When the (110) surface of tetragonal Y3ScAg2 (P4/mmm, no. 123) (10.0 Å thick) is calculated with PET-OMat-S (machine-learned potential), the surface formation energy is 0.84 J/m².
We ran mBEEF on the (100) surface of PbSnSe2 (P4/nmm) (8.5 Å film) (remark: doubtful: it includes the strain energy of another functional's geometry) and found that its surface formation energy is 0.15 J/m².
We ran GGA-PBEsol on the (001) surface of TaNiB (Cmcm) (4.6 Å film) and found that its surface formation energy is 3.46 J/m².
We ran vdW-DF-cx on the (110) surface of tetragonal Y4ScSe4 (I4/m, no. 87) (18.5 Å thick) (remark: doubtful: it includes the strain energy of another functional's geometry) and found that its surface formation energy is 0.98 J/m².
When the (11-20) surface of hexagonal Zr2TiN (P6_3/mmc, no. 194) (7.9 Å thick) is calculated with r2SCAN+D3(BJ)-ATM+SOC (remark: doubtful: it includes the strain energy of another functional's geometry), the surface formation energy is 2.22 J/m².
When the (11-20) surface of hexagonal Pt2Zn4AlSi (P-6m2, no. 187) (4.2 Å thick) is calculated with r²SCAN, the surface formation energy is 1.32 J/m².
When the (001) surface of LiRuO3 (Pnma) (5.0 Å film) is calculated with MACE-MPA-0 (machine-learned potential), the surface formation energy is 0.90 J/m².
When the (001) surface of LaGa3 (C2/m) (13.9 Å film) is calculated with HSEsol (remark: doubtful: it includes the strain energy of another functional's geometry), the surface formation energy is 1.15 J/m².
We ran LDA on the (001) surface of tetragonal IrNi (I4_1/amd, no. 141) (5.6 Å thick) (remark: doubtful: it includes the strain energy of another functional's geometry) and found that its surface formation energy is 3.86 J/m².
We ran optB88-vdW on the (010) surface of Ti2N2S (Cmc21) (8.9 Å film) (remark: doubtful: it includes the strain energy of another functional's geometry) and found that its surface formation energy is 1.37 J/m².
We ran LDA on the (110) surface of tetragonal NiZnAl4 (I4_1/amd, no. 141) (10.2 Å thick) (remark: doubtful: it includes the strain energy of another functional's geometry) and found that its surface formation energy is 1.52 J/m².
When the (110) surface of Mg3AgCu2 (P4/mmm) (6.6 Å film) is calculated with GGA-PBEsol, the surface formation energy is 1.08 J/m².
When the (10-11) surface of hexagonal MgFe6Ge6 (P6/mmm, no. 191) (3.8 Å thick) is calculated with GGA-PBEsol, the surface formation energy is 1.53 J/m².
When the (10-11) surface of CoNi (R-3m) (8.5 Å film) is calculated with MACE-MPA-0 (machine-learned potential), the surface formation energy is 2.55 J/m².
We ran r²SCAN on the (10-10) surface of rhombohedral MnHfF6 (R-3, no. 148) (8.3 Å thick) and found that its surface formation energy is 0.68 J/m².
When the (001) surface of tetragonal Au8Sn (I4/mmm, no. 139) (8.2 Å thick) is calculated with LDA (remark: doubtful: it includes the strain energy of another functional's geometry), the surface formation energy is 1.57 J/m².